First-principles data

## TiTaO4 (Pnc2), in the ScTaO4 lattice
DFT (PBEsol) results
magnetic moment: 0.17 μ_B/atom

## zinc-blende tantalum(IV) carbide
DFT (PBE) results
volumetric mass density: 11.35 g cm⁻³
mean nearest-neighbor separation: 2.093 angstrom
lattice parameter a: 4.833 angstrom
average Ta-site bond length (4 nearest neighbors): 2.093 angstrom
measured: TaC (face-centred cubic, Fm-3m): density 14.3 g/cm³

## Sc2BiNiO6 (R3)
DFT (PBEsol) results
magnetic moment: 0.10 μ_B/atom

## Si7Ge (P-43m)
PET-MAD-S 1.6 (machine-learned potential) results
HV (empirical estimate): 8.173 GPa
longitudinal wave velocity of the polycrystalline aggregate: 7.581 km s⁻¹
transverse sound velocity vt of the polycrystalline aggregate: 4.452 km s⁻¹
θD^el: 537.1 K

## PdNi2 (P-3m1), uniaxial [0001] strain of +2%, laterally clamped
MEAM (force field) results
strain energy per atom: 4.577 meV/atom
σ (uniaxial, tension positive): 5.719 GPa

## NbSe2F (Amm2)
DFT (PBEsol) results
volume per atom: 26.6 Å^3/atom

## Mg4HfSnO8 (P2/m)
r2SCAN meta-GGA results
remark: doubtful
hole effective mass (harmonic mean over directions): 2.245 m_e

## ordered Hf0.5Zr0.5O2 (P2_1), +2.4% (010) biaxial strain
DFT (PBEsol) results
lattice parameter a: 5.225 angstrom
cell length b: 5.081 angstrom
unit-cell edge length c: 5.396 angstrom
volumetric mass density: 7.846 g cm⁻³
mean nearest-neighbor separation: 2.072 angstrom
shortest O–neighbor distance in the first coordination shell: 2.030 angstrom

## ordered Si0.625Ge0.375 (P-43m), -3% (110) biaxial strain
DFT (PBEsol) results
volume per atom: 20.1 Å^3/atom

## ordered Ge0.5Si0.5O2 (P6_3mc), at p = 20 GPa
DFT (PBEsol) results
volume per atom: 17.2 Å^3/atom

## Mn5FeO8 (Cm)
PBE+U results
volume per atom: 11.6 Å^3/atom

## CdCu3S2Se2 (P3m1), at p = 8 GPa
MACE-MPA-0 (machine-learned potential) results
volume per atom: 19.2 Å^3/atom